Computed values

Crystal; System; Theory; Remark; Result
gaseous SiF2I; name: difluoroiodosilyl radical; r²SCAN-D4//ωB97X-D3(BJ); -; adiabatic ionization energy (AIE) 8.25 eV
gaseous ZnMeBr; name: bromo(methyl)zinc; PBE0-D3(BJ)//ωB97X-D3(BJ); not checked against measurements; "adiabatic ionization energy (AIE) 10.02 eV; adiabatic electron affinity (AEA) 0.30 eV; VDE (anion) 1.34 eV"
gaseous RuF(OH); name: fluoro(hydroxo)ruthenium; ωB97M-V//ωB97X-D3(BJ); "not checked against measurements; a ground state's spin is unsure"; adiabatic ionization energy (AIE) 9.46 eV
gaseous BCl2(NHMe2); name: dichloro(dimethylamine)boron; ωB97M-V//ωB97X-D3(BJ); not checked against measurements; adiabatic ionization energy (AIE) 5.10 eV
gaseous CH2=CF; name: 1-fluorovinyl radical; CCSD(T)//ωB97X-D3(BJ); -; "adiabatic ionization energy (AIE) 8.82 eV; adiabatic electron affinity (AEA) 1.52 eV"
gaseous TiBr2; name: titanium dibromide; PBE0-D3(BJ)//ωB97X-D3(BJ); not checked against measurements; "adiabatic ionization energy (AIE) 7.97 eV; electron affinity at the fixed neutral geometry 1.15 eV"
gaseous ZrF3(PMe3); name: trifluoro(trimethylphosphine)zirconium; ωB97M-V//ωB97X-D3(BJ); not checked against measurements; adiabatic ionization energy (AIE) 5.50 eV
gaseous BH(NMe2)2; name: bis(dimethylamino)borane; B2GP-PLYP-D3(BJ)//ωB97X-D3(BJ); not checked against measurements; adiabatic ionization energy (AIE) 7.64 eV
gaseous TiF2Cl; name: chlorodifluorotitanium; ωB97M-V//ωB97X-D3(BJ); not checked against measurements; "adiabatic ionization energy (AIE) 9.39 eV; electron affinity at the fixed neutral geometry 1.15 eV"
gaseous InMe(StBu); name: (tert-butanethiolato)(methyl)indium; ωB97M-V//ωB97X-D3(BJ); not checked against measurements; adiabatic ionization energy (AIE) 6.07 eV
gaseous Ge2H4; name: digermene; CCSD(T)//ωB97X-D3(BJ); not checked against measurements; "adiabatic ionization energy (AIE) 8.00 eV; electron affinity at the fixed neutral geometry 0.52 eV; adiabatic electron affinity (AEA) 1.40 eV"
gaseous Mn(CO); name: carbonylmanganese; CCSD(T)//ωB97X-D3(BJ); -; adiabatic ionization energy (AIE) 6.93 eV
gaseous PtOF; name: fluorooxoplatinum; ωB97M-V//ωB97X-D3(BJ); "not checked against measurements; a ground state's spin is unsure"; "adiabatic ionization energy (AIE) 11.00 eV; electron affinity at the fixed neutral geometry 3.45 eV; adiabatic electron affinity (AEA) 3.48 eV"
gaseous Rh(NMe2); name: (dimethylamido)rhodium; ωB97M-V//ωB97X-D3(BJ); "not checked against measurements; a ground state's spin is unsure"; adiabatic ionization energy (AIE) 6.74 eV
gaseous BCl(NH2)2; name: diaminochloroborane; PBE0-D3(BJ)//ωB97X-D3(BJ); not checked against measurements; adiabatic ionization energy (AIE) 9.41 eV
gaseous HOPO2OH; -; ωB97M-V//ωB97X-D3(BJ); not checked against measurements; adiabatic ionization energy (AIE) 10.57 eV